Compound & Space group & Functional & Remark & TiIrNi$_2$Ge$_2$–HfIrNi$_2$Ge$_2$ mixing energy (P4mm endmembers as reference) [meV/atom] \\
\hline
HfTiIr$_2$Ni$_4$Ge$_4$ & No. 107 & BLYP & doubtful: it includes the strain energy of another functional's geometry & 2.120 \\